With HSE06+D3(BJ), we obtain for monoclinic Nb2 Pd1 S3 Se3 (space group Cm) a density of electronic states g(E) within roughly 0.4 eV on either side of the Fermi level of 0.127 states/eV per atom.
With SCAN+rVV10, we obtain for infinite-layer SrCuO2 a density of electronic states g(E) within roughly 0.4 eV on either side of the Fermi level of 0.179 states/eV per atom.
With PBEsol, we obtain for lead on the indium site in trigonal Ag2 Ba1 In2 Mg1 (space group P-3m1) (12.5% Pb doping) a density of electronic states g(E) within roughly 0.4 eV on either side of the Fermi level of 0.501 states/eV per atom.
Calculations on trigonal C1 Si11 (space group P3m1) with LDA yield a density of electronic states g(E) within roughly 0.4 eV on either side of the Fermi level of 0.070 states/eV per atom.
With r2SCAN, we obtain for a neutral palladium vacancy (site 2 of 3) in monoclinic In6 Pd5 (space group C2/m) (33-site supercell) a density of electronic states g(E) within roughly 0.4 eV on either side of the Fermi level of 0.327 states/eV per atom.
Calculations on a neutral aluminum-on-rhodium antisite defect (site 1 of 2) in orthorhombic Al4 Cu1 Rh3 (space group Pmmm) (32-site supercell) with LDA (VWN) yield a density of electronic states g(E) within roughly 0.4 eV on either side of the Fermi level of 0.358 states/eV per atom.
With TM, we obtain for trigonal niobium(II) sulfide (NbS) (space group P-3m1) a density of electronic states g(E) within roughly 0.4 eV on either side of the Fermi level of 0.632 states/eV per atom.
With N12, we obtain for the neutral nitrogen self-interstitial in tetragonal Hf1 N8 Nb2 Ti5 (space group I4/mmm) (32-site supercell) a density of electronic states g(E) within roughly 0.4 eV on either side of the Fermi level of 0.424 states/eV per atom.
Calculations on a neutral As vacancy in BaCuAs (space group P63/mmc) (24-atom cell) with r2SCAN yield a density of electronic states g(E) within roughly 0.4 eV on either side of the Fermi level of 0.373 states/eV per atom.
Calculations on the neutral strontium self-interstitial in rhombohedral Rh2 Sr3 Zn1 (space group R-3c) (24-site supercell) with r2SCAN+SOC (remark: doubtful: the average over energy may be far from the value at the Fermi level itself, and can even change the other way) yield a density of electronic states g(E) within roughly 0.4 eV on either side of the Fermi level of 0.460 states/eV per atom.
With v2-sregTM, we obtain for a neutral carbon vacancy in hexagonal C1 N4 Nb3 Ti2 (space group P-6m2) (40-site supercell) a density of electronic states g(E) within roughly 0.4 eV on either side of the Fermi level of 0.448 states/eV per atom.
With PBEsol, we obtain for Nb3Se4 (space group P63/m) a density of electronic states g(E) within roughly 0.4 eV on either side of the Fermi level of 0.421 states/eV per atom.
With SG4, we obtain for Sn substituting for Zr (site 4 of 4) in Zr5Te6 (space group P-3m1) (1 in 15) a density of electronic states g(E) within roughly 0.4 eV on either side of the Fermi level of 0.615 states/eV per atom.
With v2-sregTM, we obtain for a neutral zirconium vacancy (site 2 of 2) in rhombohedral Mo1 N2 Zr1 (space group R-3) (48-site supercell) a density of electronic states g(E) within roughly 0.4 eV on either side of the Fermi level of 0.351 states/eV per atom.
With r2SCAN+SOC, we obtain for chlorine on the carbon site in rhombohedral C1 Hf2 Mg1 (space group R3m) (1 of 7 replaced) a density of electronic states g(E) within roughly 0.4 eV on either side of the Fermi level of 0.541 states/eV per atom.
Calculations on phosphorus on the nitrogen site in MAX-phase Zr2InN (25% P doping) with PBEsol yield a density of electronic states g(E) within roughly 0.4 eV on either side of the Fermi level of 0.431 states/eV per atom.
Calculations on orthorhombic Ag2 Cu2 Pd5 Sn3 (space group Imm2) with r2SCAN yield a density of electronic states g(E) within roughly 0.4 eV on either side of the Fermi level of 0.362 states/eV per atom.
With HSE06, we obtain for Zn substituting for Co in PtCoO2 (space group R-3m) (1 in 7) a density of electronic states g(E) within roughly 0.4 eV on either side of the Fermi level of 0.091 states/eV per atom.
Calculations on a neutral copper vacancy in tetragonal Cu2 In1 Pd1 (space group P4/mmm) (32-site supercell) with r2SCAN+D3(BJ)-ATM yield a density of electronic states g(E) within roughly 0.4 eV on either side of the Fermi level of 0.338 states/eV per atom.
Calculations on a neutral Co vacancy (5-fold site) in Y2Co3ZnGe4 (space group P-4m2) (30-atom cell) with PBEsol yield a density of electronic states g(E) within roughly 0.4 eV on either side of the Fermi level of 0.684 states/eV per atom, a near-E_F spin polarization of -12.24 %, a total spin moment per cell of 1.783 Bohr magnetons and a max. atomic spin moment m_s of 0.593 Bohr magnetons.
Calculations on phosphorus on the nitrogen site (site 4 of 4) in rhombohedral Hf2 N7 Ti5 (space group R-3m) (4.76% P doping) with PBEsol yield a density of electronic states g(E) within roughly 0.4 eV on either side of the Fermi level of 0.391 states/eV per atom.
Calculations on a neutral nickel vacancy (next to 4 Al and 8 Pt) in monoclinic Al2 Ni3 Pt4 (space group C2/m) (36-site supercell) with r2SCAN yield a density of electronic states g(E) within roughly 0.4 eV on either side of the Fermi level of 0.675 states/eV per atom, a near-E_F spin polarization of -36.65 %, a total spin moment per cell of 6.637 Bohr magnetons and a max. atomic spin moment m_s of 0.775 Bohr magnetons.
With PBEsol, we obtain for a neutral palladium-on-silver antisite defect (next to 4 Ag and 8 Pd) in monoclinic Ag5 Pd6 Sn1 (space group P2/m) (24-site supercell) a density of electronic states g(E) within roughly 0.4 eV on either side of the Fermi level of 0.434 states/eV per atom.
With PBEsol, we obtain for a neutral Gd vacancy in GdCo2Si2 (space group I4/mmm) (40-atom cell) a density of electronic states g(E) within roughly 0.4 eV on either side of the Fermi level of 0.587 states/eV per atom, a near-E_F spin polarization of 1.31 %, a total spin moment per cell of 7.752 Bohr magnetons and a max. atomic spin moment m_s of 7.025 Bohr magnetons.
With SCAN, we obtain for a neutral Mg interstitial in MgAg5Zn (space group P4/mmm) (28-atom cell) a density of electronic states g(E) within roughly 0.4 eV on either side of the Fermi level of 0.285 states/eV per atom.
With r2SCAN, we obtain for monoclinic Ca2 Co1 Ru1 Sn4 (space group Pm) a density of electronic states g(E) within roughly 0.4 eV on either side of the Fermi level of 0.528 states/eV per atom.
With r2SCAN, we obtain for a neutral nickel vacancy in tetragonal Ir9 Ni1 Ti2 (space group P4/mmm) (48-site supercell) a density of electronic states g(E) within roughly 0.4 eV on either side of the Fermi level of 0.881 states/eV per atom.
Calculations on iridium on the rhodium site in orthorhombic Mg1 Rh1 Zr1 (space group Pnma) (1 of 8 replaced) with BEEF-vdW yield a density of electronic states g(E) within roughly 0.4 eV on either side of the Fermi level of 0.620 states/eV per atom.
With r2SCAN, we obtain for a neutral In vacancy in PdNi2InSb (space group P3m1) (30-atom cell) a density of electronic states g(E) within roughly 0.4 eV on either side of the Fermi level of 0.568 states/eV per atom.
Calculations on tetragonal Au1 Co1 Fe2 N1 (space group P4/mmm) with r2SCAN yield a density of electronic states g(E) within roughly 0.4 eV on either side of the Fermi level of 0.675 states/eV per atom, a near-E_F spin polarization of -76.27 %, a max. atomic spin moment m_s of 2.828 Bohr magnetons and a ΔE_mix vs. Pm-3m Co3AuN and Pm-3m Fe3AuN of -6.794 meV per atom.
Calculations on tetragonal Ag3 Al4 Ga1 Sr2 (space group P-4m2) with PBEsol yield a density of electronic states g(E) within roughly 0.4 eV on either side of the Fermi level of 0.462 states/eV per atom.
With r2SCAN, we obtain for tetragonal Mo2 Ta1 V1 W4 (space group P-4m2) a density of electronic states g(E) within roughly 0.4 eV on either side of the Fermi level of 0.433 states/eV per atom.